DFT results

compound & space group & case & functional & result \\
\hline
clinopyroxene CaZnGe2O6 & #15 & - & r²SCAN & bulk elastic modulus 108 GPa \\
tetragonal Th3O4Te2 & #139 & - & r2SCAN+rVV10 & ΔHf -3.36 eV/atom \\
monoclinic BaYAgSeS2 & #11 & - & DD-RSH-CAM with spin-orbit coupling & calculated bandgap energy 1.99 eV \\
monoclinic CsRbAg2PdTe3 & #11 & - & r2SCAN+rVV10 & bulk elastic modulus 28 GPa \\
triclinic LiMnPd14S16 & #1 & - & r²SCAN & bulk elastic modulus 107 GPa \\
tetragonal Ta2Co2GaAs & #122 & - & DD-r2SCANH with spin-orbit coupling & bandgap difference (lowest direct − fundamental, DD-r2SCANH) 0.00 eV \\
tetragonal AgHg2AlTe4 & #121 & (001) slab & r²SCAN & γ_surf 0.13 J m-2 \\
Ag15In8Ga8MoTe16Se16 & P2 & - & r2SCAN+rVV10 & ρ 5.84 g cm⁻³; ΔE vs. competing phases 79 meV per atom; energy of cohesion 3.20 eV/atom; DOS at the Fermi level 0.00 per eV per atom \\